First-principles data

## Cr3Si-type Mo₃Sn, under biaxial strain of -1.6% in the (110) plane
DFT-HSE06 results
remark: without LO-TO splitting
maximum zone-center phonon frequency (no LO-TO splitting): 266 cm^-1

## ordered InSe₀.₂₅S₀.₇₅ (Cm)
r2SCAN+rVV10+SOC results
formation energy: -0.72 eV/atom

## ordered In₀.₄Al₀.₆P (I-4m2)
DFT-r2SCAN results
electron band mass: 0.38 m_e

## SrGaB₂S₅O (P1)
DFT-PBEsol results
polycrystalline transverse sound velocity: 2.477 km/s
Debye temperature derived from elastic moduli: 312.0 K